DFT results

With HISS, we obtain for substitutional Sn on an Ga site near the amorphous HfO2/amorphous InGa3Zn2O8 interface (1.2 Å from interface 1 on the amorphous InGa3Zn2O8 side) (remark: one site in one model; shallow levels aren't counted; includes a wider rearrangement of the stack) a charge state stable throughout the band gap of amorphous InGa3Zn2O8 of 1 e.
Calculations on In on Al's site near the interface of amorphous Al2O3 on amorphous InGa3Zn2O8 (1.4 Å into the amorphous Al2O3 from interface 1, at a site bonded to 4 O) with r2SCAN (remark: one site in one model; shallow levels aren't counted) yield a charge state stable throughout the band gap of amorphous InGa3Zn2O8 of 0.00 e.